Simulation summary

1. a-InGaZnO (In:Ga:Zn = 1:1:2), Zn atom (bonded to 4 O; 3.21 Å from the defect) at interstitial H (charge -1; as H on metal; nearest metals Zn at 1.8 Å, In at 1.9 Å, Zn at 2.9 Å, Ga at 3.0 Å and Zn at 3.2 Å): LAK on r2SCAN geometries (remark: such values missed their lab check; a learned potential made the glass; usually not the lowest form at this charge) quadrupole coupling C_Q of ⁶⁷Zn 30.1 MHz